formula; symmetry; system; method; remark; result
ordered PdIn0.5Al0.5(110) slab; P4/mmm, tetragonal; slab thickness = 17.3 Å; DFT-LDA; doubtful: it includes the strain energy of another functional's geometry; surface formation energy 1.28 J/m^2
RbLi2YCl6(11-20) slab; R-3, rhombohedral; slab thickness = 9.7 Å; HSE06 hybrid DFT; -; E_vac − E_CBM 2.20 eV
Ti2IrRh; Cmcm; (001) surface, 8.5 Å film; r2SCAN meta-GGA; -; "⟨dNN⟩ 2.540 Å; z_max − z_min of the slab's atomic positions 6.513 Å; shortest interatomic distance 2.466 Å"
CaAuAgIn; F-43m, cubic; -; r2SCAN+rVV10; -; "density of states within about 0.2 eV of the Fermi energy 0.379 states/eV per atom; ⟨vF⟩ 9.157 10⁵ m/s"
ordered Hg0.25Zn0.75S(11-20) slab; P3m1, trigonal; slab thickness = 7.7 Å; HISS; -; calculated bandgap energy 3.32 eV
Mg5VRh6(010) slab; Cmmm, orthorhombic; slab thickness = 19.4 Å; DFT (PBEsol); -; surface formation energy 1.53 J/m^2
SrLaAgSe3(100) slab; P21/m, monoclinic; slab thickness = 15.3 Å; DFT-LDA; -; valence band maximum below the vacuum level 5.30 eV
Ni4Al; I4/m; (001) surface, 5.3 Å film; HSE06 hybrid DFT; -; calculated bandgap energy 0.00 eV
PtTe5(100) slab; P2/m, monoclinic; slab thickness = 20.4 Å; r2SCAN+SOC; -; density of states within about 0.2 eV of the Fermi energy 0.396 states/eV per atom
ZnGeAs2; Ama2, orthorhombic; -; BLYP; -; density of states within about 0.4 eV of the Fermi energy 0.117 states/eV per atom
YNi4Sn6(100) slab; I-42m, tetragonal; slab thickness = 10.1 Å; optPBE-vdW; -; vacuum work function 4.45 eV
AlBAs2(11-20) slab; R3m, rhombohedral; slab thickness = 3.7 Å; optB88-vdW; doubtful: it includes the strain energy of another functional's geometry; surface formation energy 0.63 J/m^2
Y6Ge2SnSe3; P-1, triclinic; -; r2SCAN meta-GGA; -; density of states within about 0.4 eV of the Fermi energy 0.221 states/eV per atom
In3PSb2(11-20) slab; P-3m1, trigonal; slab thickness = 8.0 Å; MS-B86bl; -; vacuum work function 4.40 eV
InAl5N3P3; P3m1, trigonal; Si atom occupying a N lattice site (site 1 of 3), on 1 of 12 sublattice sites; r2SCAN meta-GGA; -; substitution energy E_sub 4.07 eV
Mo3Ni; Pm-3n; Pb substituting for Mo, 1 in 24; mBEEF; doubtful: it includes the strain energy of another functional's geometry; substitution energy E_sub 1.98 eV
Sr3CaAg8Al8; I4mm; -; DFT (PBEsol); -; formation enthalpy -0.27 eV atom⁻¹
Sc3RuPt2(110) slab; P4/mmm, tetragonal; slab thickness = 7.0 Å; DFT (PBEsol); -; calculated bandgap energy 0.00 eV
BeZnI4; C2, monoclinic; Se atom occupying an I lattice site, on 1 of 24 sublattice sites; r2SCAN+D3(BJ); -; "net spin magnetic moment per cell 1 μ_B; highest spin magnetic moment among all atomic sites 0.419 μ_B"
Fe2B(100) slab; I4/mcm, tetragonal; slab thickness = 10.0 Å; HSE06 hybrid DFT; -; "density of states within about 0.2 eV of the Fermi energy 0.238 states/eV per atom; spin polarization near the Fermi level -9.15 %; highest spin magnetic moment among all atomic sites 2.954 μ_B"
HfTaSnSe6; P3m1, trigonal; vanadium atom occupying a Ta lattice site, on 1 of 4 sublattice sites; r2SCAN+D3(BJ); doubtful: the average over energy may be far from the value at the Fermi level itself, and can even change the other way; spin polarization near the Fermi level 26.06 %
Cd6Te5Se; I222, orthorhombic; -; HSE03; doubtful: it includes the strain energy of another functional's geometry; enthalpy of mixing ΔH_mix from the P3121 end members CdTe and CdSe 5.967 meV/atom
ordered AgIn0.5Ga0.5Se0.5Te1.5; P1, triclinic; -; mBJ; -; harmonic average of the effective mass of holes over crystal directions 0.309 m0
Rh4CoNi5; C2/m; -; PBEsol+DMFT; -; "maximum PM-phase persistent d-shell moment 1.176 μ_B; largest equal-time local magnetic moment of any d shell 1.765 μ_B; quasiparticle mass enhancement factor m*/mb 1.993"
WReS3Se; Cm, monoclinic; -; rVV10; -; atomic volume 19.2 Å3/atom
La3Cu8Zn; P3m1, trigonal; -; HSE06 hybrid DFT; -; density of states within about 0.4 eV of the Fermi energy 0.464 states/eV per atom
Pb4SnS4Te; R3m; (11-20) surface, 6.3 Å film; rSCAN; doubtful: the cells may differ in a second way, such as a distortion that only some of them made, so their differences needn't come from the stated change; E_vac − E_CBM 3.92 eV
MgSnN2; I-42d, tetragonal; -; HSE06 hybrid DFT; -; "lattice parameter a 4.819 Å; c-axis lattice parameter 9.543 Å; density 5.127 g cm⁻³; ⟨dNN⟩ 2.072 Å; shortest interatomic distance 2.064 Å"
Zr5NbBC4; C2/m, monoclinic; -; r2SCAN+SOC; doubtful: it includes the strain energy of another functional's geometry; enthalpy of mixing ΔH_mix from the C2/m end members Zr5NbC5 and Zr5NbB5 -26.10 meV/atom
Co3Ni2(0001) slab; R-3m, rhombohedral; slab thickness = 10.0 Å; r2SCAN meta-GGA; -; vacuum work function 4.77 eV
Rb2PtTe2; C2/m; Fe substituting for Pt, 1 in 7; r2SCAN+rVV10; doubtful: the moment doesn't fit the electron count, so bands are partly filled on this k-mesh; "net spin magnetic moment per cell 3 μ_B; highest spin magnetic moment among all atomic sites 2.894 μ_B"
CoSeBr; Pmmn, orthorhombic; -; r2SCAN+rVV10; -; "density of states within about 0.2 eV of the Fermi energy 0.215 states/eV per atom; highest spin magnetic moment among all atomic sites 0.172 μ_B"